wurtzite AlN doped with 33.3% Gd on the cation sites, (0001)-oriented film at +2% biaxial strain, single Al₃₂Gd₁₆N₄₈ special quasirandom structure, monodomain
functional: LDA
remark: the same calculation in r2SCAN+rVV10 missed its lab check
d33,f along the film normal: 11.22 pm/V

wurtzite Al₀.₆₇Sc₀.₃₃N doped with 8.33% B on the cation sites, (0001)-oriented film at +2% biaxial strain, single Al₂₈Sc₁₆B₄N₄₈ special quasirandom structure, monodomain
functional: r2SCAN+rVV10
remark: this method missed its lab check
d33,f along the film normal: 18.31 pm/V

yttrium-doped Hf₀.₅Zr₀.₅O₂ in the polar Pca2_1 phase, Y on 12.5% of cation sites with compensating V_O on 3.12% of O sites, ε_biax = 0%, (111) film, one Hf₁₄Zr₁₄Y₄O₆₂ SQS, monodomain, axes: 1 long, 3 along P (P = 0 in fluorite)
functional: PBEsol
remark: not checked against measurements
d33,f along the film normal: 0.52 pm/V

gadolinium-doped HfO₂ in the polar Pca2_1 phase, Gd on 6.25% of cation sites with compensating V_O on 1.56% of O sites, ε_biax = -3%, (001) film, one Hf₃₀Gd₂O₆₃ SQS, monodomain, axes: 1 long, 3 along P (P = 0 in fluorite)
functional: r2SCAN
remark: not checked against measurements; functionals disagree widely
d33,f along the film normal: -1.18 pm/V